crystal & space group & case & method & remark & result \\
\hline
BaMgSe2 & #63 & at the lattice parameters of BaMgS2 & HSE & - & calculated direct gap Eg,dir 2.717 eV \\
Mg2SrY & #123 & - & vdW-DF3-opt2 & - & cell volume per atom 30.7 Å^3/atom \\
FrOsF6 & R-3m & - & GGA-PBEsol & - & maximum site-projected spin moment 1.587 μ_B \\
ordered GeSe0.25Te0.75 & #65 & - & PET-MAD-S 1.6 (machine-learned potential) & - & formation energy per atom -0.03 eV atom⁻¹ \\
AuIn2Rh & #123 & - & SevenNet-0 (machine-learned potential) & without LO-TO splitting & top zone-centre optical mode 157 1/cm \\
GaSnYZn & #47 & - & r2SCAN+rVV10 & - & formation energy per atom -0.49 eV atom⁻¹ \\
B4NbNi & #65 & at the lattice parameters of ZrNiB4 & GGA-PBEsol & - & calculated band-gap energy 0.00 eV \\
hexagonal MoSi2 & - & shear strain of +3.6% between the [1-100] and [0001] directions & HSE & - & calculated band-gap energy 0.49 eV \\
AuBi3Co & #11 & (001)-plane biaxial strain: +1% & optB88-vdW & - & average DOS within approximately ±0.2 eV of the Fermi level 0.613 states/eV per atom \\
PtAu5 & Cmmm & -3.6% biaxial strain in the (100) plane, other dimensions held & LDA & - & average DOS within approximately ±0.2 eV of the Fermi level 0.297 states/eV per atom \\
CaPPd2Si & #107 & - & GGA-PBEsol & - & calculated band-gap energy 0.00 eV \\
Pb5Se6Sn & #164 & - & HSE & - & a-axis length 4.345 Å; cell length c 21.31 Å; density 7.763 g cm⁻³; ⟨dNN⟩ 3.067 Å \\
IrRbSe2 & #160 & - & GGA-PBEsol & - & hole eff. mass (directional harmonic avg.) 0.867 m_e; isotropic shear modulus μ (Hill approximation) 33.12 GPa; E_Hill 84.43 GPa; elastic stiffness coefficient c11 132.3 GPa; elastic stiffness coefficient c12 49.01 GPa \\
N3Na & #166 & - & QSGW & - & calculated band-gap energy 8.43 eV \\
LaZn4Si3 & P4/mmm & - & PET-OMat-S (machine-learned potential) & - & bulk modulus K 78 GPa \\
As3Ga5In2P4 & #8 & - & r²SCAN & - & formation energy per atom -0.44 eV atom⁻¹ \\